Computed values

Task: estimate the mTASK result for CsK2H6N3 (Cm) (remark: doubtful).
Answer: mh* (harmonic average over directions) 3.922 m0

Task: estimate the MACE-MPA-0 (machine-learned potential) result for ZnAl2S4 (P-42m).
Answer: lowest q = 0 optical phonon frequency ν_opt (minus sign if imaginary) 106.7 cm^-1